Simulation summary

compound; symmetry; case; theory; remark; result
CaIn₂Te₄; #87; -; DFT-LDA; -; "harmonic mean of the directional hole effective masses 0.256 m0; shear modulus (VRH average) 11.28 GPa; aggregate Young's modulus Y (VRH) 28.55 GPa; second-order elastic constant C11 37.05 GPa; second-order elastic constant C12 11.68 GPa"
NiRe2O8; P-3m1; +1% biaxial strain in the (0001) plane; GW (G₀W₀@r2SCAN); -; theoretical band gap 4.91 eV
Sr₂NiAl₂Ga; #187; on the lattice of Sr2PdAl2Ga; OFR2; -; density of states within about 0.2 eV of the Fermi energy 0.732 states/eV per atom
D022 TaNi₃; #139; -; HSE06 hybrid DFT; -; "density of states within about 0.2 eV of the Fermi energy 0.262 states/eV per atom; mean carrier speed at the Fermi energy 6.304 10⁵ m/s"
beta-HgS; -; +2% biaxial strain in the (001) plane; DFT (PBEsol); -; "strain-induced change in total energy 2.433 meV/atom; mean biaxial stress (tension positive) 0.793 GPa"
Ca₂AuSb; #225; -; r2SCAN meta-GGA; -; "lattice constant a 7.490 angstrom; crystallographic density Dx 6.306 g/cc; mean nearest-neighbour distance 3.243 angstrom"
BaNiCu₂; #160; -; PET-OMat-S (machine-learned potential); without LO-TO splitting; highest optical phonon frequency at Γ 231 cm⁻¹
RbMg₄As₃; #123; -; DFT (PBEsol); -; formation enthalpy -0.63 eV per atom
Cs₂AcLaTeS₃; #6; -; r2SCAN meta-GGA; without LO-TO splitting; highest optical phonon frequency at Γ 228 cm⁻¹
NiGaSn; #216; -; SevenNet-l3i5 (machine-learned potential); -; formation enthalpy -0.25 eV per atom
Sn₅C₃; #160; -; HSE06 hybrid DFT; -; density of states within about 0.2 eV of the Fermi energy 0.174 states/eV per atom
VMnAl₂; #216; -1% uniaxial strain along [110]; HSE06 hybrid DFT; -; "crystallographic density Dx 5.320 g/cc; mean nearest-neighbour distance 2.507 angstrom; shortest V–neighbor distance in the first coordination shell 2.488 angstrom; longest V bond length in the first coordination shell 2.574 angstrom; mean strain normal to the load axis 0.466 %"
CaIn₂Sn₂; #164; on the lattice of CaIn2Ge2; OFR2; -; theoretical band gap 0.00 eV
BaSeSO₆; #146; +1.6% biaxial strain in the (0001) plane; r2SCAN+rVV10; -; theoretical band gap 4.50 eV
SnClBr3; Cc; -; r2SCAN+D3(BJ); -; "crystallographic density Dx 4.249 g/cc; mean nearest-neighbour distance 2.504 angstrom; lattice constant a 7.515 angstrom; lattice parameter b 14.94 angstrom; lattice parameter c 6.540 angstrom; β angle of the conventional unit cell 123.0 degrees"
WAlO₄; #12; +1% biaxial strain in the (010) plane, other dimensions held; PET-OMat-S+D3(BJ) (machine-learned potential); doubtful; "strain-induced change in total energy 3.490 meV/atom; mean biaxial stress (tension positive) 5.191 GPa"